DFT results

The (001) surface of Fe (space group Fm-3m) (8.5 Å film) was studied in DFT (PBE) (remark: doubtful), where its density of electronic states g(E) within roughly 0.2 eV on either side of the Fermi level equals 2.244 states/eV per atom.
Within DFT (PBEsol), AgCu3O2 (space group Cmce, #64) is found to have a calculated band gap of 0.5 eV.
a (010)-oriented Ge2IrNi surface (space group P21/m, #11) (3.6 Å thick film) was studied in DFT (r2SCAN), where its calculated band gap equals 0.0 eV.
Within DFT (r2SCAN), cadmium at the aluminum position (next to 4 Cu and 4 Ir) in Al3CoCuIr (space group P4mm, #99) (on 1 of 12 sublattice sites) is found to have an a-axis lattice constant of 2.927 Å, a lattice parameter c of 9.032 Å, a mean dopant–neighbour distance over the 8 closest atoms of 2.717 Å and a relative variation of the volume per atom of 2.369 %.